Computed values

r2SCAN meta-GGA gives CeFe₂H₆ [P6/mmm] a calculated bandgap energy of 0.00 eV.